low-density a-InGaZnO₄ model with ρ = 5.53 g·cm⁻³, O atom (bonded to 1 In, 1 Ga and 1 Zn; 3.06 Å from the defect) at an O vacancy (charge +2; the missing O was bonded to 2 In and 1 Zn; nearest metals Zn at 2.8 Å, In at 2.9 Å, Zn at 3.2 Å, In at 3.3 Å and Ga at 3.6 Å); LAK on r2SCAN geometries (remark: such values missed their lab check; a learned potential made the glass); C_Q(¹⁷O): 4.67 MHz